Compound & System & Method & Remark & Result \\
\hline
amorphous In-Ga-Zn oxide (In:Ga:Zn = 3:1:1) & O atom (bonded to 2 In and 1 Ga; 2.93 Å from the defect) at interstitial H (charge +1; as a hydroxyl; nearest metals In at 2.6 Å, In at 2.6 Å, In at 3.0 Å, Ga at 3.2 Å and In at 3.8 Å) & r²SCAN & such values missed their lab check; a learned potential made the glass & C_Q (e²qQ/h) of ¹⁷O 5.91 MHz; electric field gradient asymmetry parameter 0.26 \\
InGaZnO$_4$ (amorphous, low density, 4.75 g/cm³) & O atom (bonded to 2 In and 1 Zn; 3.00 Å from the defect) at an O vacancy holding one H (charge -1; as H on metal; the missing O was bonded to 2 In and 1 Ga; nearest metals Ga at 1.7 Å, In at 1.9 Å, Ga at 3.3 Å, Zn at 3.6 Å and In at 3.7 Å) & HSE06 on r2SCAN geometries & such values missed their lab check; a learned potential made the glass; it may ionize in a larger cell; metals trap two of the electrons, and in HSE06 such forms are almost never as stable as charge +1 & C_Q (e²qQ/h) of ¹⁷O 5.79 MHz \\
amorphous indium gallium oxide with an atomic In:Ga ratio of 3:1 & O atom (bonded to 3 In; 2.95 Å from the defect) at an O vacancy (charge +2; the missing O was bonded to 2 In and 1 Ga; nearest metals In at 2.1 Å, Ga at 2.4 Å, In at 2.8 Å, In at 3.1 Å and In at 3.5 Å) & LAK on r2SCAN geometries & such values missed their lab check; a learned potential made the glass; includes a lasting rearrangement of the glass & C_Q (e²qQ/h) of ¹⁷O 5.83 MHz \\
amorphous Ga2O3 & O atom (bonded to 3 Ga; 2.88 Å from the defect) at interstitial H (charge -1; as H on metal; nearest metals Ga at 1.5 Å, Ga at 2.7 Å, Ga at 2.9 Å, Ga at 3.1 Å and Ga at 3.4 Å) & r²SCAN & such values missed their lab check; a learned potential made the glass; usually not the lowest form at this charge & C_Q (e²qQ/h) of ¹⁷O 5.07 MHz; electric field gradient asymmetry parameter 0.72 \\